Na2Ni2NpTe4 (C2/m) was studied in DFT-HSE06, where its calculated electronic band gap equals 0.0 eV. Within DFT-r2SCAN, Au2GaBi (R-3m) is found to have an Au 5d PDOS at EF (states/eV/Au atom) of 0.092, a Ga 4s PDOS at EF (states/eV/Ga atom) of 0.10, a Ga 4p PDOS at EF (states/eV/Ga atom) of 0.43, a Bi 6s PDOS at EF (states/eV/Bi atom) of 0.029 and a Bi 6p PDOS at EF (states/eV/Bi atom) of 0.61. Within DFT-r2SCAN, Fe2Ni5Al (I4/mmm, tetragonal) is found to have a net magnetization of 1.04 T and a spin polarization of the density of states at the Fermi level of -37 %. Sr3Mn2AlO9 (P-3m1, trigonal) was studied in r²SCAN+U, where its heat of formation equals -2.7 eV/atom. Y3Mg3RhCuAu (P-6, hexagonal) was studied in DFT-r2SCAN, where its DOS at the Fermi level (SOC included) equals 0.83 per eV per atom. Within DFT-r2SCAN, La4Ag3In2 (C2/m, monoclinic) is found to have an average volume per atom of 28 Å³ per atom. CaAu3Si (P4/nmm, tetragonal) was studied in DFT-r2SCAN, where its unscreened free-carrier plasma energy ħω_p equals 5.53 eV, its smallest principal Drude plasma energy ħω_p equals 5.38 eV, its ħω of the lowest plasmon equals 11.41 eV, its localised surface plasmon Q factor (−ε1/ε2) for 633 nm light equals 0.70, its solar-weighted absorptance of an optically thick sample equals 36 % and its visible light transmittance of a 10 nm film equals 35 %. Sc2VAuN (P4/mmm, tetragonal) was studied in DFT-r2SCAN, where its Sc 3d PDOS at EF (states/eV/Sc atom) equals 0.54, its V 3d PDOS at EF (states/eV/V atom) equals 0.70, its Au 5d PDOS at EF (states/eV/Au atom) equals 0.077 and its N 2p PDOS at EF (states/eV/N atom) equals 0.039. Sr2NiAgN (P4/mmm) was studied in DFT-r2SCAN, where its heat of formation equals -0.5 eV/atom. La2IrPdGe4 (Amm2) was studied in DFT-r2SCAN, where its Re(ε) at 633 nm equals 0.05 and its dielectric loss factor ε″ at 633 nm wavelength equals 14. Within DFT-r2SCAN, Sr5V3O12Cl (P6_3/m, hexagonal) is found to have an E_hull of 0.0 meV per atom, a cohesion energy of 5.92 eV/atom and a theoretical density of 4.12 g/cm³. Within r²SCAN+U+rVV10, FrNiI3 (P6_3/mmc, hexagonal) is found to have an electron effective mass of 4.50 m_e.